rev-vdW-DF2//r2SCAN+rVV10 run on clean Cu(111), reaction Ru(chd)(CO)3 → Ru(chd)(CO)2* + CO* (Ru(chd)(CO)3 = tricarbonyl(1,3-cyclohexadiene)ruthenium) at a full inhibitor layer of 3-hexyne (bound by hexyne → C6H9* + ½ H2; 2.7 per nm²), less one molecule per cell,, 1.48 nm² supercell (remark: not checked against measurements; the inhibitors move aside, over an unknown barrier) finished: apparent barrier (transition state vs. separated reactants) = -0.08 eV, activation barrier from the adsorbed state = 0.62 eV, inhibitor-induced shift in transition-state energy (inhibited minus uninhibited surface, each at its best site) = 0.36 eV, reaction energy to the adsorbed products, relative to the separated reactants = -0.72 eV
r2SCAN+rVV10 run on amorphous Al2O3 with 7.2×10¹⁴ OH/cm², reaction O-H* + MoCl5 → O-MoCl4* + HCl at a full inhibitor layer of octylphosphonic acid (bound by OctPO3H2 → OctPO3H2*; 4.5 per nm²), 1.11 nm² supercell (remark: not checked against measurements; from a constrained structure, not a true saddle; one patch of a glass that a learned potential made; the reference layer relaxed to a lower form; the slab has a lower form) finished: apparent barrier (transition state vs. separated reactants) = 4.41 eV, activation barrier from the adsorbed state = 4.99 eV, inhibitor-induced shift in transition-state energy (inhibited minus uninhibited surface, each at its best site) = 5.73 eV
optB88-vdW//r2SCAN+rVV10 run on bare Ru(0001), reaction Si(OH)(OtBu)3 → Si(OH)(OtBu)2* + OtBu* (Si(OH)(OtBu)3 = tris(tert-butoxy)(hydroxy)silane) at a full inhibitor layer of butanethiol (bound by BuSH → C4H9S* + ½ H2; 5.7 per nm²), less one molecule per cell,, 1.57 nm² cell (remark: not checked against measurements; from a constrained structure, not a true saddle) finished: apparent barrier (transition state vs. separated reactants) = 6.12 eV, activation barrier from the adsorbed state = 7.16 eV, inhibitor-induced shift in transition-state energy (inhibited minus uninhibited surface, each at its best site) = 7.12 eV
r2SCAN+rVV10 run on clean W(110), reaction [C4H9S]* + ZrCp(NMe2)3 → NMe2* + [C4H9S]Zr(C5H5)(NMe2)2 (ZrCp(NMe2)3 = (cyclopentadienyl)tris(dimethylamido)zirconium) at a full inhibitor layer of butanethiol (bound by BuSH → C4H9S* + ½ H2; 6.1 per nm²), 1.48 nm² supercell (remark: not checked against measurements; an inhibitor lifts off the surface, over an unknown barrier; from a constrained structure, not a true saddle) finished: apparent barrier (transition state vs. separated reactants) = 8.35 eV, activation barrier from the adsorbed state = 8.84 eV
r2SCAN+rVV10 run on wz-CoO(0001) with 5.7 bridging OH nm⁻², as a model of the native oxide on cobalt, reaction HfCl4 → HfCl3* + Cl* at a full inhibitor layer of 3-hexyne (bound by hexyne + H* → C6H11*; 2.8 per nm²), 1.40 nm² supercell (remark: not checked against measurements; the top may be a constrained point on the way into the layer; the top of the way in, as none of the reaction's own was located) finished: apparent barrier (transition state vs. separated reactants) = 0.18 eV, inhibitor-induced shift in transition-state energy (inhibited minus uninhibited surface, each at its best site) = 2.95 eV
r2SCAN+rVV10 run on amorphous HfO2 with 6.7×10¹⁴ OH/cm², reaction [C8H17S]* + HfCp(NMe2)3 → NMe2* + [C8H17S]Hf(C5H5)(NMe2)2 (HfCp(NMe2)3 = (cyclopentadienyl)tris(dimethylamido)hafnium) at a full inhibitor layer of 1-octanethiol (bound by OctSH + OH* → C8H17S* + H2O; 4.2 per nm²), less one molecule per cell,, 1.19 nm² supercell (remark: not checked against measurements; from a constrained structure, not a true saddle; one patch of a glass that a learned potential made) finished: apparent barrier (transition state vs. separated reactants) = 0.37 eV, activation barrier from the adsorbed state = 1.27 eV
rev-vdW-DF2//r2SCAN+rVV10 run on bare (100) face of TiN, reaction [C7H5O2]* + Ru(tmm)(CO)3 → [C7H5O2]Ru(tmm)(CO)2* + CO (Ru(tmm)(CO)3 = tricarbonyl(trimethylenemethane)ruthenium) at a full inhibitor layer of benzoic acid (bound by PhCOOH → C7H5O2* + ½ H2; 5.6 per nm²), 1.78 nm² supercell (remark: not checked against measurements; a structure isn't fully relaxed; from a constrained structure, not a true saddle; its electronic state is in doubt; other bonds change too) finished: apparent barrier (transition state vs. separated reactants) = 15.65 eV, activation barrier from the adsorbed state = 15.98 eV
optB88-vdW//r2SCAN+rVV10 run on amorphous SiO2 with 4.1×10¹⁴ OH/cm², reaction O-H* + HfCl4 → O-HfCl3* + HCl at a full inhibitor layer of benzoic acid (bound by PhCOOH + OH* → C7H5O2* + H2O; 3.4 per nm²), 1.45 nm² supercell (remark: not checked against measurements; one patch of a glass that a learned potential made; the slab has a lower form) finished: apparent barrier (transition state vs. separated reactants) = 0.80 eV, activation barrier from the adsorbed state = 1.84 eV, inhibitor-induced shift in transition-state energy (inhibited minus uninhibited surface, each at its best site) = 1.49 eV, reaction energy to the adsorbed products, relative to the separated reactants = 0.73 eV, reaction energy from the separated reactants to the separated products = 0.33 eV
HSE06-D3(BJ)//r2SCAN+rVV10 run on a-MoO3 surface (4.1 OH nm⁻²) representing the native oxide of molybdenum, reaction O-[C3H9Si]* + Ru(EtCp)2 → O-Ru(EtCp)* + [C3H9Si]EtCp (Ru(EtCp)2 = bis(ethylcyclopentadienyl)ruthenium) at a full inhibitor layer of (dimethylamino)trimethylsilane (bound by SiMe3(NMe2) + H* → SiC3H9* + C2H7N; 2.7 per nm²), less one molecule per cell,, 1.46 nm² supercell (remark: not checked against measurements; a lower path may exist; a structure isn't fully relaxed; from a constrained structure, not a true saddle; its electronic state is in doubt; one patch of a glass that a learned potential made) finished: apparent barrier (transition state vs. separated reactants) = 4.94 eV, activation barrier from the adsorbed state = 6.03 eV
optB88-vdW//r2SCAN+rVV10 run on Si0.5Ge0.5(100) carrying OH on the Si and H on the Ge of each dimer, alternately on either side of the row, reaction Ge-H* + Ru(EtCp)2 → Ge-Ru(EtCp)* + EtCpH (Ru(EtCp)2 = bis(ethylcyclopentadienyl)ruthenium) at a full inhibitor layer of (dimethylamino)trimethylsilane (bound by SiMe3(NMe2) + H* → SiC3H9* + C2H7N; 3.3 per nm²), 1.22 nm² supercell (remark: not checked against measurements; a structure isn't fully relaxed; from a constrained structure, not a true saddle; one random arrangement of the alloy) finished: apparent barrier (transition state vs. separated reactants) = 5.75 eV, activation barrier from the adsorbed state = 6.50 eV, inhibitor-induced shift in transition-state energy (inhibited minus uninhibited surface, each at its best site) = 5.02 eV